Calculated properties

| crystal | symmetry | case | method | remark | result | experiment |
|---|---|---|---|---|---|---|
| Ni3Si4 | C2/m | (010) slab, slab thickness = 5.4 Å | DFT-HSE06 | - | computed band gap 0.00 eV | - |
| Ag5CuAl4 | Pm | - | DFT-HSE06 | - | density of states within about 0.4 eV of the Fermi level 0.208 states/eV per atom | - |
| Sc2S3 | Fddd | Ni substituting for Sc (site 2 of 2), 1 in 16 | DFT (LDA) | doubtful: it includes the strain energy of another functional's geometry | substitution energy 6.13 eV | - |
| Mg6InSn | P4/mmm | Pb at the In position (Pb(In)), 1 of 8 replaced | DFT-r2SCAN | - | lattice constant a 4.455 Å; lattice constant c 8.995 Å; mean distance from the doped site to its 12 nearest neighbours 3.182 Å; change in volume per atom 0.221 % | - |
| Ti4CrCN4 | C2/m | - | DFT-r2SCAN | not the ground state | density of states within about 0.4 eV of the Fermi level 0.375 states/eV per atom; spin polarisation near the Fermi level 8.06 %; largest spin moment on one atom 2.509 μB | - |
| Hf4AuGeC2 | Amm2 | - | PET-OMat-S (machine-learned potential) | - | volume 16.3 Å³/atom | - |
| Sr2Pd4PAs3 | P-4m2 | neutral As vacancy (V(As)) (4-fold site), supercell size: 40 atoms | r2SCAN+SOC | - | density of states within about 0.4 eV of the Fermi level 0.496 states/eV per atom | - |
| Zr3S2Se4 | - | Bi at the Se position (Bi(Se)) (site 1 of 2) in a sheet, 1 of 12 replaced | TASK | doubtful | work function 5.40 eV | - |
| CsRbH2Br3Cl | C2 | - | DFT-PBEsol | - | transverse speed of sound in a polycrystal 1.253 km/s; elastic Debye temperature 132.8 K | - |
| germanium monophosphide | R-3m | - | PET-OMat-S (machine-learned potential) | doubtful: it includes the strain energy of another functional's geometry | energy of formation 0.00 eV/atom | GeP (C2/m): formation enthalpy = -21 kJ/mol, or -0.11 eV/atom (298.15 K) |
| SrCaPdGa | C2 | - | DFT-PBEsol | - | density of states within about 0.4 eV of the Fermi level 0.632 states/eV per atom | - |
| famatinite Cu3SbS4 | - | Ru at the Sb position (Ru(Sb)), 1 of 4 replaced | DFT (LDA) | doubtful: it includes the strain energy of another functional's geometry | substitution energy 0.11 eV | - |
| AlSiP3 | Pnma | (001) slab, slab thickness = 9.1 Å | SOGGA | - | electron affinity 4.86 eV | - |
| Hf4CuGaC2 | P-6m2 | Zn at the Cu position (Zn(Cu)), 1 of 4 replaced | DFT-HSE06 | doubtful: it includes the strain energy of another functional's geometry | substitution energy -0.53 eV | - |
| Y6Ge2SbSe3 | P-1 | neutral Sb-on-Se antisite (Sb(Se)) (site 1 of 2), supercell size: 36 atoms | DFT (LDA) | - | density of states within about 0.4 eV of the Fermi level 0.205 states/eV per atom | - |
| Ba2AgSi | R3m | - | HSEsol | - | density of states within about 0.2 eV of the Fermi level 0.437 states/eV per atom; mean Fermi velocity 3.497 10⁵ m/s | - |